First-principles data

Ag2In2Te3Se [C2, no. 5] | r²SCAN+rVV10 | rms displacement at 298 K (Ag, a): 0.190 Å | rms displacement at 298 K (Ag, b): 0.190 Å | rms displacement at 298 K (Ag, c): 0.197 Å | rms displacement at 298 K (In, a): 0.133 Å | rms displacement at 298 K (In, b): 0.141 Å | rms displacement at 298 K (In, c): 0.141 Å
La3IrPt [C2/m] | r²SCAN | field gradient Vzz (Ir): -10.0 ×10²¹ V/m² | field gradient's asymmetry (Ir): 0.81 | quadrupole coupling size (Ir): 198 MHz | highest NQR line (Ir): 109 MHz | field gradient Vzz (Pt): 12.4 ×10²¹ V/m² | field gradient's asymmetry (Pt): 0.72
Mg4ZnO5 [C2/m, no. 12], Mg_i defect, at the chemical potential limit most favorable to the defect | r²SCAN with HSE06 band edges (remark: further charges may be stable) | formation energy with Fermi level in mid gap: 5.36 eV
SrSi7P10 [P1, no. 1] | r²SCAN | rms displacement at 298 K (P, a): 0.090 Å | rms displacement at 298 K (P, b): 0.086 Å | rms displacement at 298 K (P, c): 0.086 Å
Ti2VGa [P4/mmm, no. 123] | r²SCAN with spin–orbit coupling | magnetic anisotropy constant: 0.028 MJ/m³ | magnetic anisotropy energy: 0.011 meV per magnetic atom
Zr5Fe4Au [P4/mmm] | r²SCAN with spin–orbit coupling | magnetic anisotropy constant: 0.61 MJ/m³ | magnetic anisotropy energy: 0.17 meV per magnetic atom
Zr3Ir2In3 [P-62m, no. 189] | r²SCAN | field gradient Vzz (Ir): 26.3 ×10²¹ V/m² | field gradient's asymmetry (Ir): 0.00
AuSn(10-11) [P63/mmc]/SiO2(001) [P41212] interface | r²SCAN+rVV10 with HSE06 band edges (remark: this method failed a lab check: a barrier's change between two metals on one substrate) | electron barrier: 2.23 eV | hole barrier: 5.32 eV